Computed values

zirconia (ZrO2) in Pbcn, No. 60, window: 700 1400 by perturbation theory for the Raman spectrum (r²SCAN, on vdW-DF3-opt2's modes) => Raman scattering efficiency of the strongest peak in the 700–1400 cm⁻¹ range 0.4 10⁻⁹ per cm and steradian, total Raman dS/dΩ (non-LO modes, 700–1400 cm⁻¹) 0.4 10⁻⁹ per cm and steradian, area fraction of the most intense Raman band in the 700–1400 cm⁻¹ range among all bands above 50 cm⁻¹ (excluding longitudinal modes) 0.0 %
Zr2H2O3 in R-3m, No. 166 by perturbation theory for the Raman spectrum (r²SCAN, on vdW-DF3-opt2's modes) => Raman scattering efficiency of the strongest peak in the 700–1400 cm⁻¹ range 379.7 10⁻⁹ per cm and steradian, area fraction of the most intense Raman band in the 700–1400 cm⁻¹ range among all bands above 50 cm⁻¹ (excluding longitudinal modes) 24 %, total Raman dS/dΩ (non-LO modes, 700–1400 cm⁻¹) 660.1 10⁻⁹ per cm and steradian